Task: estimate the SCAN result for Co₃Fe₄Ni (P4/mmm).
Answer: density of states within about 0.2 eV of the Fermi level 0.781 states/eV per atom, spin polarisation near the Fermi level -65.62 % and largest spin moment on one atom 3.047 μB

Task: estimate the GFN1-xTB (tight binding) result for C₅Si₄Ti (R3m) (4 GPa).
Answer: hole mass (harmonic mean over directions) 1.188 m_e

Q: What does r²SCAN give for NbP (I41md)?
A: The volume is 16 Å³ per atom.

Q: What does AM05 give for L12 Ni₃Si?
A: The mean Fermi velocity is 1.655 10⁵ m/s.